Calculations on CH2OH adsorbed on Al-terminated NiAl(100) with rev-vdW-DF2 yield a shortest interfacial C–Al bond, adsorbate C to surface Al of 2.05 Å, a shortest interfacial O–Al bond, adsorbate O to surface Al of 1.93 Å, a d_C–H of the adsorbed species of 1.10 Å, a d_C–O of the adsorbed species of 1.52 Å and a d_O–H of the adsorbed species of 0.98 Å.